Calculated properties

LDA gives a 2D sheet of Sn₂ZrPtS₄Se₄ a valence band maximum below the vacuum level of 6.1 eV. In the lab, AlN (P63mc) shows an ionisation energy of 9.5 eV (air-exposed epitaxial film, unchanged after sputter and anneal, synchrotron ARUPS). PBE+D4 gives a (110)-oriented surface of aluminium nitride [Fm3̄m] (17.2 Å thick) a valence band maximum below the vacuum level of 4.5 eV. PBEsol gives the (100) surface of Si5CGe4 [Imm2] (7.5 Å film) a vacuum work function of 4.8 eV. r²SCAN predicts that a Ge atom occupying a Sb lattice site (site 2 of 2) in In₃PSb₂ [P3m1] (dopant: Ge, 5.56%) has a density of states within about 0.4 eV of the Fermi energy of 0.086 states/eV per atom.